First-principles data

Q: What does ωB97M-V//r²SCAN+rVV10 give for the reaction O-H* + SiMe3(NMe2) → O-SiMe3* + HNMe2 (SiMe3(NMe2) = (dimethylamino)trimethylsilane) on (101) face of α-cristobalite (SiO2) bearing 4.9 single silanol groups per square nanometer (surface cell area 1.63 nm²) (remark: r2SCAN+rVV10 missed its lab check on barriers)?
A: The activation energy E_a referenced to the adsorbed state is 0.49 eV and the saddle-point energy relative to the isolated reactants is -0.48 eV.

Q: What does r²SCAN+rVV10 give for the etch step F(g) → F (on its neighbour Si), with the surface's Si-Si parted (the first reaction of F• near the Si-Si back bond of (*Si)2SiCl2; once the site has reacted with 1 Cl2) on Si(111) with one Cl on each top Si atom (1.15 nm² supercell) (remark: this method missed its lab check on barriers; a barrierless path may exist; an adsorbed atom starts beneath the surface; another bond may react more easily; includes the strain of a crowded layer; its electronic state is in doubt; semilocal DFT tends to lower or remove radicals' barriers; the etchant has already bound at the start; the saddle may be that of another motion)?
A: The E_a from the initial state of the path is 0.50 eV and the ΔE_TS (relative to the separated reactants) is -2.42 eV.

Q: What does RPBE//r²SCAN+rVV10 give for the reaction CH3* + H* → CH2* + H2(g) (elimination from an adsorbed fragment; the group's H leaves with the other site's H, and its C atom bonds to that site) at two neighbouring atoms of a step's edge (Si-CH3 and Si-H) on otherwise H-covered 4H-SiC(000-1) with bilayer steps (2.62 nm² cell) (remark: not checked against measurements)?
A: The forward activation energy is 3.78 eV and the barrier for the back reaction of the adsorbed products is 1.44 eV.

Task: estimate the rev-vdW-DF2//r²SCAN+rVV10 result for the reaction C4H7O2* + H* → nPrCOOH at a full inhibitor layer of butanoic acid (bound by nPrCOOH + OH* → C4H7O2* + H2O; 5.0 per nm²) on amorphous HfO2 with 6.7 OH/nm² (surface cell area 1.19 nm²) (remark: r2SCAN+rVV10 missed its lab check on layers' densities and losses; one patch of a glass that a learned potential made).
Answer: barrier height 1.30 eV, reaction energy before product desorption 1.29 eV, overall reaction energy to the desorbed, non-interacting products 2.27 eV and by-product desorption energy 0.98 eV

Q: What does ωB97M-V//r²SCAN+rVV10 with a CCSD(T) cluster correction give for the reaction N-H* + SiH2(NHtBu)2 → N-SiH2(NHtBu)* + tBuNH2 (first ligand exchange) on β-Si3N4(0001) bearing 6.0 NH2 groups and 6.0 NH groups per nm² (1.50 nm² supercell) (remark: r2SCAN+rVV10 missed its lab check on barriers)?
A: The E_a (relative to the adsorbed state) is 1.60 eV, the energy of the transition state above the separated reactants is 0.86 eV, the barrier for the back reaction of the adsorbed products is 1.94 eV and the overall energy barrier including desorption (largest rise from any state to a later one) is 1.60 eV.

Task: estimate the r²SCAN on r²SCAN+rVV10 geometries result for the reaction Si-O + H2O → Si-OH + H-O of one molecule with one Si-O bond in MgSiO3 with an amorphous structure (at the bond with the most stable TS found) (remark: barely checked against measurements; a learned potential made the glass; probably about 0.2 eV too low, to judge by coupled cluster on molecules; the search is unsure in glasses with a metal; the attacked bond doesn't fully break; includes the molecule's move from another atom, where it may react more easily).
Answer: barrier to reaction from the molecule's energetically most favourable state beside the bond 0.48 eV

Task: estimate the ωB97M-V//r²SCAN+rVV10 result for the reaction C3H9Si* + H2 → C3H10Si + H* at a full inhibitor layer of (diethylamino)trimethylsilane (bound by SiMe3(NEt2) + H* → SiC3H9* + C4H11N; 2.7 per nm²) on amorphous Al2O3 with 7.2 OH per nm² (1.11 nm² cell) (remark: r2SCAN+rVV10 missed its lab check on layers' densities and losses; one patch of a glass that a learned potential made; the slab has a lower form).
Answer: activation energy E_a referenced to the adsorbed state 2.29 eV, saddle-point energy relative to the isolated reactants 2.21 eV, reaction energy to the adsorbed products, relative to the separated reactants 1.06 eV, reaction energy including product desorption, relative to the separated reactants 1.49 eV and by-product desorption energy 0.43 eV

Task: estimate the r²SCAN+rVV10 result for the reaction B2H6 → B2H5* + H* on chlorine-passivated Si0.5Ge0.5(100)-(2×1) surface with a single Cl on every dimer atom (surface cell area 1.22 nm²) (remark: this method missed its lab check on barriers; a lower path may exist; one random arrangement of the alloy).
Answer: activation energy E_a referenced to the adsorbed state 2.02 eV and saddle-point energy relative to the isolated reactants 1.83 eV

Q: What does HSE06-D3(BJ)//r²SCAN+rVV10 give for the reaction N-H* + MoO2(acac)2 → N-MoO(OH)(acac)2* (MoO2(acac)2 = bis(acetylacetonato)dioxomolybdenum) on AlN(0001) fully covered by NH2 and NH3 in a 3:1 ratio, one per top Al site (surface cell area 1.00 nm²) (remark: r2SCAN+rVV10 missed its lab check on barriers; a higher saddle may lie on the way; crowded by its periodic images; other bonds change too; the polar slab has an unscreened field)?
A: The activation energy E_a referenced to the adsorbed state is 1.24 eV and the saddle-point energy relative to the isolated reactants is 0.15 eV.

Task: estimate the rev-vdW-DF2//r²SCAN+rVV10 result for the reaction [C2H3O2]* + MoOF4 → F* + [C2H3O2]MoOF3* at a full inhibitor layer of acetic acid (bound by AcOH → C2H3O2* + ½ H2; 7.4 per nm²) on pristine W(110) (surface cell area 1.48 nm²) (remark: not checked against measurements; a higher saddle may lie on the way; from a constrained structure, not a true saddle; the adsorbed precursor is ionized, so this holds only at about one per cell).
Answer: activation energy E_a referenced to the adsorbed state 2.52 eV

Task: estimate the rev-vdW-DF2//r²SCAN+rVV10 result for the reaction Mo(PhEt)2 → Mo(PhEt)* + PhEt* (Mo(PhEt)2 = bis(ethylbenzene)molybdenum) at a full inhibitor layer of butanal (bound by butanal → C4H7O* + ½ H2; 5.6 per nm²) on clean TiN(100) (surface cell area 1.78 nm²) (remark: not checked against measurements; a structure isn't fully relaxed; a surface atom is drawn up, over an unknown barrier; from a constrained structure, not a true saddle; its electronic state is in doubt; the inhibitors move aside, over an unknown barrier).
Answer: activation energy E_a referenced to the adsorbed state 8.36 eV